1. RhNi$_3$Al$_4$ (P4/mmm, tetragonal): DFT-HSE06 mean atomic volume 12.1 Å³ per atom